DFT results

ZrAg2In (P4mm), neutral Zr-on-Ag antisite (12-fold site), 32-atom cell by GGA-PBEsol => density of states N(E) averaged over approximately EF ± 0.4 eV 0.624 states/eV per atom
In2NiTe4 (I-4, no. 82) by AM05 => density of states N(E) averaged over approximately EF ± 0.4 eV 0.737 states/eV per atom
GaMo4S8 (F-43m, no. 216), W_Mo center, doped with 25% tungsten by DFT-LDA => density of states N(E) averaged over approximately EF ± 0.4 eV 0.524 states/eV per atom, total magnetic moment per cell 0.000 μ_B, maximum spin magnetic moment on a single atom 0.000 μ_B
1T-titanium disulfide, W_Ti center, sublattice concentration 1/9 by rVV10 => density of states N(E) averaged over approximately EF ± 0.4 eV 0.402 states/eV per atom
Y2Rh3Si (R-3m), neutral B interstitial, 24-atom cell by r2SCAN+D3(BJ) => density of states N(E) averaged over approximately EF ± 0.4 eV 0.438 states/eV per atom
NiRh4 (I4/m, no. 87) by GGA-PBEsol => density of states N(E) averaged over approximately EF ± 0.4 eV 1.497 states/eV per atom
BaNb4O6 (Cmmm, no. 65) by HISS => density of states N(E) averaged over approximately EF ± 0.4 eV 0.135 states/eV per atom
Al5Au7 (C2/m, no. 12) by r2SCAN+SOC => density of states N(E) averaged over approximately EF ± 0.4 eV 0.259 states/eV per atom
AuCa2Pd3 (R-3m, no. 166) by GGA-PBEsol => density of states N(E) averaged over approximately EF ± 0.4 eV 0.455 states/eV per atom
CuLi2O4Rh (P2/m, no. 10), neutral Li_Rh center, supercell of 32 atoms by r²SCAN (remark: doubtful: the cells may be in different spin or electronic states, so their differences needn't come from the stated change) => density of states N(E) averaged over approximately EF ± 0.4 eV 0.276 states/eV per atom, DOS spin polarization near EF -66.62 %
Ag2Al6CoNi3 (I4mm, no. 107) by r²SCAN => density of states N(E) averaged over approximately EF ± 0.4 eV 0.418 states/eV per atom, G_VRH 59.25 GPa, E_Hill 156.3 GPa, ΔE_mix vs. P4/mmm Co2AgAl3 and P4/mmm Ni2AgAl3 10.02 meV per atom, Poisson's ratio (Voigt–Reuss–Hill average) 0.319, aggregate compressional wave velocity VP 5.874 km s⁻¹
CoFe4Ge2Ir (P-4m2, no. 115), As_Ge center, sublattice concentration 1/8 by GGA-PBEsol => density of states N(E) averaged over approximately EF ± 0.4 eV 0.686 states/eV per atom, DOS spin polarization near EF -20.60 %, maximum spin magnetic moment on a single atom 2.752 μ_B
L11 PdAg (R-3m), neutral Ag vacancy, 32-atom cell by r2SCAN+D3(BJ)-ATM+SOC => density of states N(E) averaged over approximately EF ± 0.4 eV 0.483 states/eV per atom
CNTa2 (P-6m2, no. 187) by MS-B86bl => density of states N(E) averaged over approximately EF ± 0.4 eV 0.495 states/eV per atom
Nb4InSiC2 (P-6m2) by HISS => density of states N(E) averaged over approximately EF ± 0.4 eV 0.329 states/eV per atom
diniobium carbide (Pnma, no. 62), W_Nb center (site 2 of 2), sublattice concentration 1/16 by GGA-PBEsol => density of states N(E) averaged over approximately EF ± 0.4 eV 0.412 states/eV per atom
La2Al2Ge (Cmcm), neutral Ge interstitial, 30-atom cell by DFT-LDA => density of states N(E) averaged over approximately EF ± 0.4 eV 0.584 states/eV per atom
BiTe3Y4 (I4/mmm, no. 139) by GGA-PBEsol => density of states N(E) averaged over approximately EF ± 0.4 eV 0.510 states/eV per atom
Hf5N5Sc (P-1, no. 2), Se_N center (site 1 of 3), sublattice concentration 1/15 by DFT-LDA => density of states N(E) averaged over approximately EF ± 0.4 eV 0.340 states/eV per atom
Al2Y3Zn (P4/mmm, no. 123), Ga_Al center, sublattice concentration 1/8 by r2SCAN+rVV10 => density of states N(E) averaged over approximately EF ± 0.4 eV 0.520 states/eV per atom
O4Ti3 (I4/mmm, no. 139), F_O center (4-fold site), sublattice concentration 1/20 by DFT-LDA => density of states N(E) averaged over approximately EF ± 0.4 eV 0.407 states/eV per atom
PtTa8 (Fmmm, no. 69), Zr_Ta center (next to 8 Ta), sublattice concentration 1/32 by GGA-PBEsol => density of states N(E) averaged over approximately EF ± 0.4 eV 0.899 states/eV per atom
Pt9Sc2Zn (P4/mmm, no. 123), neutral Va_Pt center (site 2 of 4), supercell of 24 atoms by r2SCAN+SOC => density of states N(E) averaged over approximately EF ± 0.4 eV 0.635 states/eV per atom
Mg2ZrPt9 (P4/mmm), neutral Mg-on-Pt antisite (site 1 of 4), 24-atom cell by r²SCAN => density of states N(E) averaged over approximately EF ± 0.4 eV 0.577 states/eV per atom